ωB97M-V/SMD//B3LYP-D4 predicts that the third transition state in the aqueous oxidation of the Zn-S bond of Zn(OH)(H2O)2-SH (a cluster model of ZnS) by Br2 (3 further explicit waters, etchant at 1 mol/L, multistep oxidation; at this point: Zn-Br forms) (remark: the vibrations don't confirm a saddle) has a Zn–S(leaving group) Wiberg bond index of 0.36, an IAO net charge q(Zn) of the central atom of 1.48 e, a partial charge on the leaving sulfur from intrinsic atomic orbital analysis of -0.58 e and a Wiberg bond index of the forming Zn–Br bond of 0.04.
ωB97M-V/SMD//B3LYP-D4 gives the first transition state in the aqueous oxidation of the Zn-S bond of Zn(OH)(H2O)2-SH (a cluster model of ZnS) by H2O2 (3 further explicit waters, etchant at 1 mol/L, multistep oxidation; at this point: Zn-O forms and H transfer) a Zn–S(leaving group) Wiberg bond index of 0.37, an IAO net charge q(Zn) of the central atom of 1.47 e, a partial charge on the leaving sulfur from intrinsic atomic orbital analysis of -0.84 e and a Wiberg bond index of the forming Zn–O bond of 0.06.